Computed values

Task: estimate the PBEsol+D3(BJ) result for ordered Zn0.5Cd0.5Cl1.5Br0.5 [P3m1, no. 156] (remark: doubtful: it includes the strain energy of another functional's geometry).
Answer: formation energy referenced to the P3m1 phases of Cd2Cl3Br and Zn2Cl3Br 19 meV/atom

Task: estimate the PBE+D3 result for ordered Zn0.25Cd0.75Cl1.5Br0.5 [P3m1, no. 156] (remark: doubtful: it includes the strain energy of another functional's geometry).
Answer: formation energy referenced to the P3m1 phases of Cd2Cl3Br and Zn2Cl3Br 12.09 meV/atom